Computed values

Within LC-ωPBE-D3(BJ)/SMD//B3LYP-D4, Si–N bond cleavage by aqueous OH⁻ in the silicon nitride cluster model Si(OH)3-NHSiF3 (with 3 extra explicit water molecules and 1 M etchant, via an associative route) (remark: this method missed its lab check; ωB97M-V's Si-N barriers are far below those from measured etch rates) is found to have a ΔG‡ at 25 °C (maximum rise in G from the reactants or any prior minimum) of 65.1 kJ mol⁻¹ and a log10 of the Eyring rate constant per bond (s⁻¹) at 25 °C and 1 M etchant of 1.4.
Si–O scission in SiO2 by NH2OH(aq) (attacking atom: O, cluster model: Si(OSiH3)F2-OSiH3) (with 3 extra explicit water molecules and 1 M etchant, via an associative route) was studied in ωB97M-V/SMD//B3LYP-D4 (remark: this method missed its lab check), where its ΔG‡ at 25 °C (maximum rise in G from the reactants or any prior minimum) equals 49.5 kJ mol⁻¹.
Within ωB97M-V/C-PCM//B3LYP-D4, Si–N bond cleavage in the silicon nitride cluster model Si(NH2)(OH)2-NH2 by F⁻ with NH4⁺ in aqueous solution (3 additional explicit water molecules, 1 M preassociated etchant, associative pathway) (remark: this method missed its lab check; ωB97M-V's Si-N barriers are far below those from measured etch rates) is found to have a ΔG‡ at 25 °C (maximum rise in G from the reactants or any prior minimum) of 47.2 kJ mol⁻¹ and a log10 of the Eyring rate constant per bond (s⁻¹) at 25 °C and 1 M preassociated etchant of 4.5.
Si-N bond breaking by 2 HF (aqueous, Si3N4 cluster model Si(OH)2F-NHSiH3) (3 additional explicit water molecules, 1 M preassociated etchant, associative pathway) was studied in r²SCAN-D4/SMD//B3LYP-D4 (remark: this method missed its lab check; ωB97M-V's Si-N barriers are far below those from measured etch rates), where its ΔG‡ at 25 °C (maximum rise in G from the reactants or any prior minimum) equals 38.0 kJ mol⁻¹ and its log10 of the Eyring rate constant per bond (s⁻¹) at 25 °C and 1 M preassociated etchant equals 6.1.
Within r²SCAN-D4/SMD//B3LYP-D4, H3PO4 etching of the Sn-O bond of the Sn(OH)3-OIn(OH)2(H2O) cluster (model of an In, Ga, Zn or Sn oxide, e.g. IGZO or ITO) in water (explicit solvation by 3 further H2O, 1 mol dm⁻³ etchant, mechanism in which the metal first coordinates the new ligand) (remark: this method missed its lab check; the metal has fewer neighbors than in many solids, so may react far more easily than its film; the metal may hold too few waters; ωB97M-V's barriers on metals are below measured ones; forms with a further bridge, which can be much lower, were left out) is found to have a ΔG‡ at 25 °C (maximum rise in G from the reactants or any prior on- or off-path minimum) of 60.5 kJ mol⁻¹ and a log10 of the Eyring rate constant per bond (s⁻¹) at 25 °C and 1 M etchant of 2.2.
Within ωB97M-V/SMD//B3LYP-D4, the aqueous cleavage of the Si-O bond of Si(CH=CH2)(CH3)2-OSiH3 (a cluster model of a silylated oxide or low-k film) by water (helped by H3PO4) (3 additional explicit water molecules, 1 M etchant, direct pathway without an adduct, not the lowest path found) (remark: this method missed its lab check) is found to have a ΔG‡ at 25 °C (maximum rise in G from the reactants or any prior minimum) of 103.7 kJ mol⁻¹.
Within r²SCAN-D4/SMD//B3LYP-D4, the Si(NH2)F2-NHSiH3 + N(CH3)4⁺/OH⁻ reaction in water (Si–N cleavage, silicon nitride cluster model) (associative route in 1 M pre-associated etchant with 3 extra explicit solvent waters, an alternative to the lowest-lying route located) (remark: this method missed its lab check; ωB97M-V's Si-N barriers are far below those from measured etch rates) is found to have a ΔG‡ at 25 °C (maximum rise in G from the reactants or any prior minimum) of 49.1 kJ mol⁻¹.
Within LC-ωPBE-D3(BJ)/SMD//B3LYP-D4, Si-H cleavage, SiH(GeH3)2-H cluster for SiGe, acid hydrolysis with H3O⁺, aqueous (explicit solvation by 3 extra waters, 1 molar etchant, direct channel, not via an adduct) (remark: this method missed its lab check; probably too high, as the hydronium must stay beside the bond) is found to have a ΔG‡ at 25 °C (maximum rise in G from the reactants or any prior minimum) of 134.2 kJ mol⁻¹ and a log10 of the Eyring rate constant per bond (s⁻¹) at 25 °C and 1 M etchant of -10.7.
Within ωB97M-V/SMD//B3LYP-D4, the aqueous cleavage of the Si-Si bond of SiF3-Si(SiH3)(GeH3)2 (a cluster model of SiGe) by OH⁻ (3 further explicit waters, etchant at 1 mol/L, associative path) (remark: this method missed its lab check) is found to have a ΔG‡ at 25 °C (maximum rise in G from the reactants or any prior minimum) of 49.3 kJ mol⁻¹ and a log10 of the Eyring rate constant per bond (s⁻¹) at 25 °C and 1 M etchant of 4.2.
Within r²SCAN-D4/SMD//B3LYP-D4, the aqueous cleavage of the Ga-O bond of Ga(OH)2(H2O)-OSi(OH)3 (a cluster model of a silicate of Ga) by F⁻ (3 further explicit waters, etchant at 1 mol/L, an alternative to the lowest path found, a path on which the metal first binds the new group) (remark: this method missed its lab check; the metal has fewer neighbors than in many solids, so may react far more easily than its film; the metal may hold too few waters; ωB97M-V's barriers on metals are below measured ones; forms with a further bridge, which can be much lower, were left out) is found to have a ΔG‡ at 25 °C (maximum rise in G from the reactants or any prior minimum) of 41.2 kJ mol⁻¹.
the aqueous cleavage of the Si-N bond of Si(NH2)2F-NHSiH3 (a cluster model of silicon nitride) by HCl (3 further explicit waters, etchant at 1 mol/L, its parts already together, associative path) was studied in r²SCAN-D4/SMD//B3LYP-D4 (remark: this method missed its lab check; probably overstates the barrier, as another protonated group would leave first; another of the molecules may react from a side branch more easily; ωB97M-V's Si-N barriers are far below those from measured etch rates), where its ΔG‡ at 25 °C (maximum rise in G from the reactants or any prior minimum) equals 75.0 kJ mol⁻¹ and its log10 of the Eyring rate constant per bond (s⁻¹) at 25 °C and 1 M preassociated etchant equals -0.3.
Within ωB97M-V/C-PCM//B3LYP-D4, water attack facilitated by NH3(aq) on the SiN_x model cluster Si(NH2)2(OH)-N(SiH3)2 with rupture of the Si–N bond (3 additional explicit water molecules, 1 M etchant, associative pathway, not the lowest path found) (remark: this method missed its lab check; ωB97M-V's Si-N barriers are far below those from measured etch rates) is found to have a ΔG‡ at 25 °C (maximum rise in G from the reactants or any prior minimum) of 92.4 kJ mol⁻¹.